We ran HSE06 on Re on the Al site in 2H-aluminum nitride (charge -1, spin 5/2, about C3v symmetry, nucleus: Al with 4 N at 1.89 Å, 5.14 Å from the atom with the most spin) and found that its aluminum-27 nuclear quadrupole coupling eQV_zz/h is 0.69 MHz, its Voronoi spin population of the atom is 0.004 electrons, its s-orbital spin population in the atom's PAW sphere is 0.001 electrons and its integrated p spin density inside the atomic PAW sphere is 0.002 electrons.